DFT (PBEsol) run on tetragonal YNi4Sn6 (I-42m), (1 0 0)-oriented surface, slab thickness = 10.1 Å finished: work function φ = 4.36 eV
DFT (LDA) run on monoclinic Au3Ag4In2 (C2/m), (0 0 1)-oriented surface, slab thickness = 8.2 Å finished: work function φ = 4.70 eV
hybrid DFT (HSE06) run on tetragonal Co4Ga3Ge (P4/mmm), (1 1 0)-oriented surface, slab thickness = 4.0 Å (remark: doubtful) finished: work function φ = 4.28 eV
DFT (r2SCAN) run on ordered GaTe0.5S0.5, Cd dopant on a Ga site (next to 1 Ga and 3 Te) in a sheet, 1-in-18 replacement (remark: doubtful) finished: work function φ = 5.06 eV
DFT (PBEsol) run on orthorhombic FeNi5 (Pmmm), (1 1 0)-oriented surface, slab thickness = 8.0 Å finished: work function φ = 5.16 eV
hybrid DFT (HSE06) run on YPd2Sn, (110)-oriented film, slab thickness of about 7 Å finished: work function φ = 3.56 eV
DFT (PBEsol) run on tetragonal ordered Mg2.5Zn0.5Ga2 (P4/mmm), (1 1 0)-oriented surface, slab thickness = 7.0 Å (remark: doubtful: the cells may differ in a second way, such as a distortion that only some of them made, so their differences needn't come from the stated change) finished: work function φ = 4.01 eV
HSE03 run on hexagonal Zr2Co3Al (P6_3/mmc), (10-10)-oriented surface, slab thickness = 8.7 Å finished: work function φ = 3.74 eV
DFT (PBEsol) run on monoclinic ordered Hf0.5Zr0.5WC2 (C2/m), (0 1 0)-oriented surface, slab thickness = 6.3 Å finished: work function φ = 3.89 eV
HSE12s run on Co3Ni (Pmmn), (100) surface, 7.9 Å film finished: work function φ = 4.55 eV
hybrid DFT (HSE06) run on tetragonal Pd2Ni (I4/mmm), (0 0 1)-oriented surface, slab thickness = 16.3 Å (remark: doubtful: the cells may be in different spin or electronic states, so their differences needn't come from the stated change) finished: work function φ = 4.86 eV
hybrid DFT (HSE06) run on monoclinic Ti3Se4 (C2/m), (1 1 0)-oriented surface, slab thickness = 10.0 Å finished: work function φ = 4.48 eV
DFT (PBEsol) run on Ca2In2Bi3, (001)-oriented film, ~10 Å thick ({0001} of the parent hexagonal lattice), outermost In replaced by Tl finished: work function φ = 3.87 eV
hybrid DFT (HSE06) run on tetragonal TaMoN (P4/nmm), (1 0 1)-oriented surface, slab thickness = 5.7 Å finished: work function φ = 4.57 eV
hybrid DFT (HSE06) run on orthorhombic ScZr2Co (Pnma), (1 0 0)-oriented surface, slab thickness = 12.3 Å finished: work function φ = 3.47 eV
DFT (PBEsol) run on NiAs-type ScTe, (11-20)-oriented surface, slab thickness = 18.2 Å finished: work function φ = 3.43 eV